Computed values

compound; theory; remark; log10 of an upper bound on the rate constant in cm³ molecule⁻¹ s⁻¹ (100 °C, high-pressure limit); log10 of an upper bound on the rate constant in cm³ molecule⁻¹ s⁻¹ (200 °C, high-pressure limit); log10 of an upper bound on the rate constant in cm³ molecule⁻¹ s⁻¹ (300 °C, high-pressure limit); log10 of an upper bound on the rate constant in cm³ molecule⁻¹ s⁻¹ (400 °C, high-pressure limit)
ligand-exchange pathway from TaHF4 + AlH3 to TaH2F3 + AlH2F in the gas phase; collision-limit rate theory on CCSD(T)//ωB97X-D3(BJ); "not checked against measurements; no saddle was found, and the real rate may be far lower; the pair may be trapped as a complex"; -9.4; -9.4; -9.3; -9.3